Interstitial Si atom at the C-type core of the Frank partial of vacancy character in silicon carbide [P63mc] (4H, 1/4[0001] Burgers vector, ⟨11-20⟩ line, (0001) fault, lowest core configuration found, one defect per 12.3 Å of dislocation line) was studied in r2SCAN, where its distance of the lowest-energy site from the dislocation core centre, charge state +1 equals 1.6 Å and its excess Voronoi volume of its most stable site in the clean dislocation core, for charge state +1 equals 1.8 %.
V_O in a-In-Sn-O (In:Sn = 9:1) (20 sites able to capture electrons sampled, EF − E_CBM = 0) was studied in r2SCAN (remark: a learned potential made the glass; not checked against measurements), where its fraction of sites where charge state +2 has the lowest formation energy equals 100 %.